Computed values

TiV4Cr (C2/m), (010) face, 4.1 Å thick film / PBEsol / near-Fermi-level density of states (DOS, window half-width ≈ 0.2 eV) 1.613 states/eV per atom
LaYAgAl (F-43m), (110) face, 7.8 Å thick film / MS-PBEl (remark: doubtful) / near-Fermi-level density of states (DOS, window half-width ≈ 0.2 eV) 0.840 states/eV per atom
PtAu (Cmmm), (100) face, 8.3 Å thick film / r²SCAN+SOC (remark: doubtful) / near-Fermi-level density of states (DOS, window half-width ≈ 0.2 eV) 0.862 states/eV per atom
Ca2C2At (C2/c), (010) surface, 8.5 Å film / SG4 / near-Fermi-level density of states (DOS, window half-width ≈ 0.2 eV) 0.299 states/eV per atom